formula & symmetry & case & method & remark & result \\
\hline
Y2OsPt3Si4 & No. 115 & (001) in-plane biaxial strain of +2.4%, no out-of-plane cell relaxation & r2SCAN-L & - & N(E) within ~0.2 eV of EF 0.310 states/eV per atom \\
FePd3Au & Cmcm & - & TM & - & N(E) within ~0.2 eV of EF 0.594 states/eV per atom; spin polarization P close to the Fermi level -49.77 %; maximum spin magnetic moment on a single atom 3.313 μ_B \\
rock salt YO & - & - & DFT (PBEsol) & - & N(E) within ~0.2 eV of EF 0.391 states/eV per atom; average vF 8.664 10⁵ m/s; VRH shear modulus G 90.32 GPa; VRH-averaged elastic modulus E 227.4 GPa; C11 349.9 GPa; C12 60.54 GPa \\
Pd5Mg & No. 12 & - & r2SCAN meta-GGA & - & N(E) within ~0.2 eV of EF 1.154 states/eV per atom \\
HfTaSe4 & No. 164 & - & rev-vdW-DF2 & - & N(E) within ~0.2 eV of EF 0.418 states/eV per atom \\
TaTi3Si2 & No. 42 & - & HSE06 hybrid DFT & - & N(E) within ~0.2 eV of EF 0.383 states/eV per atom \\
VCrCo6 & No. 187 & - & HSE06 hybrid DFT & - & N(E) within ~0.2 eV of EF 0.501 states/eV per atom \\
NbTaGe & No. 129 & - & HSE06 hybrid DFT & - & N(E) within ~0.2 eV of EF 0.327 states/eV per atom \\
ZrIr6Al & No. 123 & uniaxial strain ε = -1% along [001] & HSE06 hybrid DFT & - & N(E) within ~0.2 eV of EF 0.576 states/eV per atom; strain-induced change in total energy 1.062 meV atom⁻¹; uniaxial stress (tension positive) -2.349 GPa \\
Ba2Cd2As2O & No. 139 & - & DFT (PBEsol) & - & N(E) within ~0.2 eV of EF 0.153 states/eV per atom \\
alpha-Sn & Fd-3m & +4.5% shear strain between [001] and [110] & DFT (PBEsol) & - & N(E) within ~0.2 eV of EF 0.083 states/eV per atom; strain-induced change in total energy 5.092 meV atom⁻¹; shearing stress 1.121 GPa \\
Nb2MnFeIr2Al2 & No. 115 & ε_biax = +0.75% in the (001) plane & PBEsol+SOC & - & N(E) within ~0.2 eV of EF 0.281 states/eV per atom; maximum spin magnetic moment on a single atom 1.212 μ_B; maximum absolute local orbital moment 0.014 μ_B \\
TiMnPtIn & No. 216 & lattice fixed to that of TiMnPtAl & DFT (PBEsol) & - & N(E) within ~0.2 eV of EF 0.242 states/eV per atom; average vF 2.046 10⁵ m/s; maximum spin magnetic moment on a single atom 0.000 μ_B \\
Ag3Ni3Al & R3m & - & DFT (PBEsol) & - & N(E) within ~0.2 eV of EF 0.679 states/eV per atom; spin polarization P close to the Fermi level -13.37 %; maximum spin magnetic moment on a single atom 0.263 μ_B \\
Au2AgSn & No. 123 & - & HSE06 hybrid DFT & - & N(E) within ~0.2 eV of EF 0.233 states/eV per atom; average vF 11.66 10⁵ m/s; VRH shear modulus G 15.68 GPa; VRH-averaged elastic modulus E 44.68 GPa; C11 104.3 GPa; C12 99.96 GPa \\
YZn4Ga & No. 65 & - & rMS-RPBEl & - & N(E) within ~0.2 eV of EF 0.273 states/eV per atom \\
Ti6RuTeSe & No. 174 & lattice fixed to that of Zr6RuTeSe & vdW-DF-cx & - & N(E) within ~0.2 eV of EF 1.282 states/eV per atom \\
HfSnVS6 & No. 149 & - & rev-vdW-DF2 & - & N(E) within ~0.2 eV of EF 0.422 states/eV per atom; spin polarization P close to the Fermi level 57.20 %; maximum spin magnetic moment on a single atom 0.911 μ_B \\
BaSbAs2 & C2/m & +4.5% shear strain between [010] and [100] & DFT-LDA & - & N(E) within ~0.2 eV of EF 0.112 states/eV per atom \\
Mg3Y3PtCuAl & No. 174 & - & HSE06 hybrid DFT & doubtful & N(E) within ~0.2 eV of EF 0.565 states/eV per atom \\
Ti2SiGe & No. 47 & - & revTPSS & - & N(E) within ~0.2 eV of EF 0.585 states/eV per atom; average vF 3.679 10⁵ m/s \\
SnTiSe3Te & No. 8 & - & r2SCAN+rVV10 & - & N(E) within ~0.2 eV of EF 0.177 states/eV per atom \\
TiRhPtCu & No. 47 & external pressure of 6 GPa & r2SCAN+D3(BJ)-ATM & - & N(E) within ~0.2 eV of EF 0.190 states/eV per atom; average vF 4.405 10⁵ m/s \\
In4As3 & No. 166 & external pressure of 4 GPa & r2SCAN meta-GGA & - & N(E) within ~0.2 eV of EF 0.399 states/eV per atom \\